Simulation summary

Compound & Space group & Method & Formation energy [eV/atom] \\
\hline
K3Sc2Sb3 & C2/m & DFT (r2SCAN) & -0.8 \\